First-principles data

TaInS2 (P-6m2) (+1.5% uniaxial strain along [1-100], other dimensions held) was studied in PET-OMAD-S (machine-learned potential), where its total energy per atom referenced to zero strain equals 1.932 meV atom⁻¹ and its axial stress under uniaxial loading (tensile positive) equals 1.987 GPa.

Within GGA-PBEsol, C3Si (Imm2, no. 44) (+3% strain applied along the [100] axis) is found to have a longest center-to-vertex distance in the Si coordination polyhedron of 1.920 Å and a mean strain normal to the load axis of -0.262 %.